DFT results

- benzotriazole adsorbed on bare Cu(111), coverage 1.14 per nm², intact: rev-vdW-DF2 shortest bond from adsorbate N to surface Cu 2.08 Å